Calculated properties

When Nb2MoWS10 (P-4m2) is calculated with PET-OMAD-S (machine-learned potential), the VRH shear modulus G is 19.46 GPa, the E_VRH is 51.90 GPa, the single-crystal elastic constant C11 is 89.71 GPa, the single-crystal elastic constant C12 is 35.70 GPa, the single-crystal elastic constant C13 is 34.91 GPa and the single-crystal elastic constant C33 is 78.12 GPa.
When TaAu2Pd (Pmmn) is calculated with PET-OMat-S (machine-learned potential), the bulk modulus K is 188 GPa.
When CaTaO2 (C2/m) is calculated with DFT-LDA, the D(E) averaged from about 0.2 eV below to about 0.2 eV above EF is 0.264 states/eV per atom and the mean Fermi speed is 6.264 10⁵ m/s.
When CrPd9Au2 (I4/mmm) (I4/mmm chemical order, 56% hetero-pairs) is calculated with GGA-PBEsol (remark: doubtful), the highest spin moment of any atom is 2.775 μ_B and the relative energy vs. P4/mmm ordering is 7.856 meV per atom.
When LaAgSe (P4/nmm) is calculated with HSE, the D(E) averaged from about 0.2 eV below to about 0.2 eV above EF is 0.151 states/eV per atom.
We ran DD-RSH-CAM on α-KrF2 (P = 2 GPa) and found that its calculated minimum direct energy gap is 8.638 eV.
When HfZr3S6Se2 (R-3m) is calculated with GGA-PBEsol, the volume per atom is 23.1 A^3/atom.
When Hf5Pt3 (P-4m2) is calculated with HSE12s, the D(E) averaged from about 0.2 eV below to about 0.2 eV above EF is 0.482 states/eV per atom.
We ran rSCAN on ZnPd2Ag (Fm-3m) (lattice parameters set to MgPd2Ag values) and found that its D(E) averaged from about 0.2 eV below to about 0.2 eV above EF is 0.209 states/eV per atom and its mean Fermi speed is 8.945 10⁵ m/s.
When Ta3Au (Cmmm) (P = 8 GPa) is calculated with HSE12s, the bulk modulus K is 236 GPa.
When Ta3NbSn2O12 (P1) is calculated with DFT-LDA (remark: doubtful: it includes the strain energy of another functional's geometry), the ΔHf is -2.83 eV/atom.
We ran r²SCAN on LaTlInYSe4 (P2/m) and found that its volume per atom is 30.4 A^3/atom.